Formula	Symmetry	Case	Method	Result	observed
MnGa4	R-3m, #166	tantalum substitutional on manganese, 1 in 6	r2SCAN	density of states within about 0.4 eV of the Fermi energy 0.210 states/eV per atom; spin polarization P close to the Fermi level 9.58 %; net spin magnetisation per cell 0.830 μ_B; maximum atom-resolved spin moment 1.716 μ_B	-
Sc3RuCoGa4	P3, #143	neutral scandium vacancy defect, 27-atom cell	PBEsol	density of states within about 0.4 eV of the Fermi energy 0.618 states/eV per atom	-
Co4Al13	Pnnm, #58	-	r2SCAN+rVV10	density of states within about 0.4 eV of the Fermi energy 0.291 states/eV per atom	-
CuHf2Bi3	P-4m2, #115	neutral native hafnium interstitial, 24-atom cell	HSE06	density of states within about 0.4 eV of the Fermi energy 0.434 states/eV per atom	-
MnAl	Pm-3m, #221	-	v2-sregTM	density of states within about 0.4 eV of the Fermi energy 0.790 states/eV per atom; spin polarization P close to the Fermi level -18.70 %; maximum atom-resolved spin moment 2.818 μ_B	MnAl (τ, P4/mmm): ordered moment 1.94 μB (for Mn)
V12RuGe3	Pmmm	neutral Ge-on-V antisite (site 1 of 5), 32-atom cell	HSE06	density of states within about 0.4 eV of the Fermi energy 0.611 states/eV per atom	-
SrMgPtGa2	C2	Ba substituting for Sr, 1 in 5	BEEF-vdW	density of states within about 0.4 eV of the Fermi energy 0.521 states/eV per atom	-
PdNi2Ge2	P1, #1	-	LDA	density of states within about 0.4 eV of the Fermi energy 0.433 states/eV per atom	-